First-principles data

Formula	Space group	Method	Remark	Energy of mixing from SrAgBr6 and SrAgI6 in the P-1 structure [meV/atom]
AgSrI$_3$Br$_3$	P1, triclinic	rev-vdW-DF2	doubtful: it includes the strain energy of another functional's geometry	-8.310